Sn<sub>2</sub>Pt<sub>9</sub>Hf (space group P4/mmm, tetragonal), substitutional Cu impurity at the Pt site (CuPt) (site 3 of 4), 1-in-36 replacement
functional: BEEF-vdW
density of electronic states g(E) within roughly 0.4 eV on either side of the Fermi level: 0.279 states/eV per atom

Cu<sub>6</sub>ScO<sub>8</sub> (space group Fm-3m, cubic), neutral Cu interstitial (Cu<sub>i</sub>), supercell of 60 atoms
functional: DFT-PBEsol
density of electronic states g(E) within roughly 0.4 eV on either side of the Fermi level: 0.441 states/eV per atom

Zr6C5O (space group C2/m), neutral C vacancy (site 2 of 3), 36-atom cell
functional: r2SCAN+SOC
density of electronic states g(E) within roughly 0.4 eV on either side of the Fermi level: 0.221 states/eV per atom

Co<sub>3</sub>FeSc<sub>2</sub> (space group R-3m, rhombohedral)
functional: hybrid DFT (HSE06)
density of electronic states g(E) within roughly 0.4 eV on either side of the Fermi level: 0.409 states/eV per atom
spin polarisation near the Fermi level: -33.49 %
largest atomic spin magnetic moment: 2.915 μB

Rh2CuSi (space group Fm-3m), Pd substituting for Rh, 1 in 16
functional: hybrid DFT (HSE06)
density of electronic states g(E) within roughly 0.4 eV on either side of the Fermi level: 0.236 states/eV per atom

HfSn3S7Te (space group P3m1), Sc substituting for Hf, 1 in 4
functional: DFT (r2SCAN)
density of electronic states g(E) within roughly 0.4 eV on either side of the Fermi level: 0.174 states/eV per atom

ikunolite (Bi<sub>4</sub>S<sub>3</sub>) (space group R-3m, rhombohedral), neutral missing S atom (VS) (6-fold site), supercell of 28 atoms
functional: HSE06+D3(BJ)
density of electronic states g(E) within roughly 0.4 eV on either side of the Fermi level: 0.214 states/eV per atom

BiPdMg<sub>2</sub> (space group P4/mmm, tetragonal), neutral missing Pd atom (VPd), supercell of 32 atoms
functional: optB88-vdW
density of electronic states g(E) within roughly 0.4 eV on either side of the Fermi level: 0.349 states/eV per atom

ZnIr<sub>2</sub>Sc<sub>3</sub> (space group P4/mmm, tetragonal)
functional: DFT-PBEsol
density of electronic states g(E) within roughly 0.4 eV on either side of the Fermi level: 0.478 states/eV per atom

AlTa<sub>2</sub>C MAX phase, substitutional Sn impurity at the Al site (SnAl), 1-in-8 replacement
functional: optPBE-vdW
density of electronic states g(E) within roughly 0.4 eV on either side of the Fermi level: 0.341 states/eV per atom

Nb3Mo5 (space group Im-3m), neutral Mo vacancy (next to 2 Mo and 6 Nb), 32-atom cell
functional: v2-sregTM
density of electronic states g(E) within roughly 0.4 eV on either side of the Fermi level: 0.680 states/eV per atom

Mg<sub>2</sub>Ge (space group P4/nmm, tetragonal), substitutional Al impurity at the Mg site (AlMg) (12-fold site), 1-in-16 replacement
functional: hybrid DFT (HSE06)
density of electronic states g(E) within roughly 0.4 eV on either side of the Fermi level: 0.201 states/eV per atom

PtPdNi2Ge4 (space group Pm)
functional: DFT-PBEsol
density of electronic states g(E) within roughly 0.4 eV on either side of the Fermi level: 0.330 states/eV per atom

D011 Al<sub>3</sub>Ni, substitutional Fe impurity at the Al site (FeAl) (3-fold site), 8.33% Fe-doped
functional: HSE03
density of electronic states g(E) within roughly 0.4 eV on either side of the Fermi level: 0.200 states/eV per atom

Al<sub>6</sub>NiCo (space group R3m, rhombohedral), neutral missing Al atom (VAl) (site 1 of 6), supercell of 32 atoms
functional: DFT (r2SCAN)
density of electronic states g(E) within roughly 0.4 eV on either side of the Fermi level: 0.530 states/eV per atom
spin polarisation near the Fermi level: -26.55 %
total magnetic moment per cell: 7.437 μB
largest atomic spin magnetic moment: 1.711 μB

Bi<sub>2</sub>Ta<sub>3</sub>S<sub>6</sub> (space group P6<sub>3</sub>/mcm, hexagonal), substitutional Mo impurity at the Bi site (MoBi), 1-in-8 replacement
functional: DFT (r2SCAN)
remark: doubtful: two programs disagree under PBEsol
density of electronic states g(E) within roughly 0.4 eV on either side of the Fermi level: 0.366 states/eV per atom
total magnetic moment per cell: 2.713 μB
largest atomic spin magnetic moment: 2.931 μB

SnAu<sub>3</sub>Sc<sub>4</sub> (space group R-3m, rhombohedral), substitutional Ge impurity at the Sn site (GeSn), 1-in-4 replacement
functional: DFT (LDA)
density of electronic states g(E) within roughly 0.4 eV on either side of the Fermi level: 0.850 states/eV per atom

Ge<sub>7</sub>Si<sub>4</sub>C<sub>3</sub> (space group R3m, rhombohedral), neutral missing Ge atom (VGe) (site 2 of 7), supercell of 42 atoms
functional: DFT (r2SCAN)
density of electronic states g(E) within roughly 0.4 eV on either side of the Fermi level: 0.121 states/eV per atom

Mg<sub>9</sub>Si<sub>5</sub> (space group P6<sub>3</sub>/m, hexagonal), substitutional In impurity at the Mg site (InMg) (4-fold site), 1-in-18 replacement
functional: hybrid DFT (HSE06)
density of electronic states g(E) within roughly 0.4 eV on either side of the Fermi level: 0.194 states/eV per atom

InVNbC (space group P-3m1, trigonal), substitutional Ta impurity at the Nb site (Ta<sub>Nb</sub>), 1-in-8 replacement
functional: optB88-vdW
density of electronic states g(E) within roughly 0.4 eV on either side of the Fermi level: 0.598 states/eV per atom

GaNiPd (space group P4/nmm, tetragonal), substitutional Ge impurity at the Ga site (GeGa), 1-in-8 replacement
functional: optB88-vdW
density of electronic states g(E) within roughly 0.4 eV on either side of the Fermi level: 0.591 states/eV per atom

Nb<sub>2</sub>Ti<sub>2</sub>CN<sub>3</sub> (space group P4/mmm, tetragonal), neutral N antisite on the C site (NC), supercell of 32 atoms
functional: DFT (r2SCAN)
density of electronic states g(E) within roughly 0.4 eV on either side of the Fermi level: 0.438 states/eV per atom

PtLuSi (space group Fdd2, orthorhombic)
functional: DFT-PBEsol
remark: doubtful: it relaxed to a cell whose proportions differ from the given one's by over 8%
density of electronic states g(E) within roughly 0.4 eV on either side of the Fermi level: 0.570 states/eV per atom

TiRh5As (space group P4/mmm)
functional: HISS
density of electronic states g(E) within roughly 0.4 eV on either side of the Fermi level: 0.455 states/eV per atom